Simulation summary

crystal & system & method & remark & base-10 logarithm of the per-site net rate in s⁻¹ at 150 °C, assuming no competing reactions & base-10 logarithm of the per-site net rate in s⁻¹ at 250 °C, assuming no competing reactions & base-10 logarithm of the per-site net rate in s⁻¹ at 350 °C, assuming no competing reactions \\
\hline
amorphous HfO2 surface with an OH density of 6.7 nm⁻² & reaction [C6H6N]* + HfCl4 → Cl* + [C6H6N]HfCl3 at a full inhibitor layer of aniline (bound by aniline + OH* → C6H6N* + H2O; 4.2 per nm²), less one molecule per cell,, at a gas pressure of 10 Pa, in a 1.19 nm² simulation cell & transition-state theory on HSE06-D3(BJ)//r²SCAN+rVV10 & not checked against measurements; from a constrained structure, not a true saddle; one patch of a glass that a learned potential made; the products lie above the transition state; with estimated vibrations & 1.2 & 0.7 & 0.4 \\